Computed values

1. Ge-terminated Si(001)-(2×1), clean apart from the reaction site, with Ge as the top atomic layer, reaction SiH2Cl* → SiH2* + Cl* (decomposition of an adsorbed fragment; the group's Cl moves to a surface Ge atom that is three or more bonds from its site, and its Si atom bonds to a surface Ge atom that is two bonds from its site) at the two atoms of one dimer (Ge-SiH2Cl and Ge-Cl), lateral cell area of 2.36 nm²: r2SCAN+rVV10 (remark: a state with two lone dangling bonds may have a lower, spin-polarized form) length of the new Cl-Ge bond in the product 2.19 Å, length of the new Si-Ge bond in the product 2.44 Å